Simulation summary

V2AlO5 (#15) / r2SCAN+U / atomic volume: 11.5 Å³/atom
SrLaAl (I4/mmm) / DFT-r2SCAN / D_calc: 3.87 g cm⁻³ / E_compound − E_competing phases: 176 meV per atom / cohesion energy: 3.24 eV per atom / N(EF): 1.17 per eV per atom
Mo5P3 (#38) / r2SCAN+rVV10 / atomic volume: 14.8 Å³/atom
Zn4V2Hf (#187) / DFT-r2SCAN / atomic volume: 15.4 Å³/atom
La6Co5GeC5 (Pmmm) / DFT-r2SCAN / atomic volume: 18.6 Å³/atom
Bi2Ag3Cs3 (#166), (0001) surface / DFT-r2SCAN (remark: may be polar) / γ_surf: 0.28 J m-2
RhZrSbSe5 (P21/m) / r2SCAN+rVV10 / atomic volume: 25.9 Å³/atom
GaMn2Ge (#107) / DFT-r2SCAN / calculated energy gap: 0.00 eV
Ga3OsU2 (#194) / derived from the RPA on the volume (on r2SCAN's orbitals) / mass density ρ within the random phase approximation (RPA): 13.77 g cm⁻³
MgCu2GeSe4 (#82), light: sun, lifetime: 1, gap: HSE06, bands: semilocal / AMSET (on r2SCAN's bands) / electron mobility μn in the solar cell: 1437.5 cm²/Vs / hole mobility in the cell: 72.8 cm²/Vs
PdSb2O6 (#162) / DFT-r2SCAN / maximum magnetic moment on an individual atom: 1.37 μ_B / magnetisation μ0M: 0.00 T / lowest energy among non-FM spin configurations, referenced to FM: -36 meV per magnetic atom
Hg3BeSe4 (I-42m) / r2SCAN+rVV10 / net spin moment: 0.00 μB per atom